Calculated properties

a-InGaZnO₄ (low density, 4.75 g/cc), O atom (neighbours Ga at 1.85 Å (which has 4 O), Ga at 1.88 Å (4 O), In at 2.20 Å (6 O)), sample 6, generated by quenching, no defect introduced; r2SCAN ΔSCF (remark: not checked against measurements; a learned potential made the glass); ΔEB(O 1s) with respect to the pristine-film O average -0.08 eV